DFT results

Calculations on SiF3N(CH3)2 adsorbed on Si-terminated HfSi(210) (axes b < c < a) with rev-vdW-DF2 yield a ZPE change on adsorption of 0.03 eV, a sum of net atomic Bader charges over the adsorbate of -0.14 e, a ΔΦ upon adsorption (1 adsorbate per 1.07 nm²) of -0.49 eV and a highest harmonic wavenumber of the adsorbate of 3029 1/cm. With rev-vdW-DF2, we obtain for AlCpCl2 adsorbed on Al-terminated γ-TiAl(110) a ZPE change on adsorption of -0.02 eV, a sum of net atomic Bader charges over the adsorbate of -1.34 e, a ΔΦ upon adsorption (1 adsorbate per 1.37 nm²) of 0.05 eV and a highest harmonic wavenumber of the adsorbate of 3138 1/cm.